Computed values

scheelite-type LiLuF4 / PET-OMat, Reuss's bound at 300 K, on a structure that the potential relaxed and DFT didn't / K0 81 GPa; vs measured: bulk modulus = 85 GPa (tetragonal I4_1/a, Birch-Murnaghan fit to experimental P-V data)
3C-SiC / r2SCANh / K0 233 GPa; vs measured: bulk modulus = 224 GPa (β (cubic))